With DFT-PBEsol, we obtain for ZrNbMn2 in I41/amd, #141 (no spin) a density of states within about 0.4 eV of the Fermi level of 0.890 states/eV per atom and an energy relative to the ferromagnetic start of 2.76 meV per Mn atom.

Calculations on Pt2CuZn in I4/mmm, #139 with DFT-PBEsol yield a density of states within about 0.2 eV of the Fermi level of 0.360 states/eV per atom, a mean Fermi velocity of 7.831 10⁵ m/s, a shear modulus (Hill average) of 69.19 GPa, a Young's modulus (Hill average) of 187.4 GPa, an elastic constant C11 of 295.0 GPa and an elastic constant C12 of 175.0 GPa.

With DFT (LDA), we obtain for RuCu5 in P4/mmm, #123 a density of states within about 0.2 eV of the Fermi level of 0.621 states/eV per atom.

With MGGAC, we obtain for C20H17N3O3 in P1, #1 (at 2 GPa) (remark: doubtful) an electron effective mass of 4.32 m_e.

Calculations on Cs2InBiI6 in R3, #146 (+1.5% shear strain between [1-100] and [0001]) with DFT-PBEsol yield a mean distance to the nearest neighbour of 3.249 Å, a shortest distance from I to its first shell of neighbours of 3.067 Å and a longest distance from I to its first shell of neighbours of 3.222 Å.

With HSEsol+SOC, we obtain for La3Cu2Sn4 in C2/m, #12 (on the lattice of La3Au2Sn4) a density of states within about 0.2 eV of the Fermi level of 0.312 states/eV per atom.

Calculations on Rh3Cu5 in I-4m2, #119 with PBEsol+DMFT yield a largest lasting moment of a d shell in the paramagnet of 0.195 μB, a largest instantaneous moment of a d shell of 1.231 μB and a mass enhancement of the quasiparticles of 1.192.

Calculations on ZrTiC2 in P-3m1, #164 with DFT-r2SCAN yield a formation energy of -1.0 eV/atom.

Calculations on FeCo3 in Pm-3m with DFT-PBEsol (remark: doubtful) yield a density of 9.071 g/cm³, a mean distance to the nearest neighbour of 2.469 Å and a mean distance from the Fe site to its 12 nearest neighbours of 2.469 Å.

Calculations on RuAl2 in I4/mmm (+1% uniaxial strain along [110]) with AM05 yield an energy relative to the unstrained cell of 1.300 meV/atom and a uniaxial stress, positive in tension of 3.061 GPa.

Calculations on SnPt2S4Se2 in P3m1, #156 (+1.5% biaxial strain in the (0001) plane) with rev-vdW-DF2 yield a volume of 21 Å³/atom.

With DFT-HSE06, we obtain for In3GaP3As in Cm (on the lattice of In3GaP3Sb) an onset of strong absorption (10 per μm) of 2.259 eV, a reflectance at 589 nm of 33.10 %, a refractive index at 589 nm of 3.674, an extinction coefficient at 589 nm of 0.350, a refractive index at 193 nm of 1.575 and an extinction coefficient at 193 nm of 2.693.

With DFT-r2SCAN, we obtain for LaY2Co4Ga2 in C2/m, #12 (+2.25% uniaxial strain along [001]) a longest distance from La to its first shell of neighbours of 2.681 Å.

Calculations on Ti4Ru6Bi2SbAs in Cm, #8 (-3% biaxial strain in the (001) plane) with DFT-HSE06 yield a theoretical band gap of 0.6 eV.

Calculations on Fe3Al2Sn in P-3m1, #164 with DFT (LDA) yield a formation energy of -0.2 eV/atom.

With DFT-HSE06, we obtain for Mg2CuGaSe4 in C2 a volume of 24 Å³/atom.